Simulation summary

K3AuSeS (R3c, #161) by r2SCAN meta-GGA (remark: doubtful) => hole mass (harmonic mean over directions) 2.814 m_e
CdZn3S3Se (R3m, #160) by PET-MAD-S 1.6 (machine-learned potential) => lowest optical phonon at the zone centre (negative if imaginary) 39.67 cm⁻¹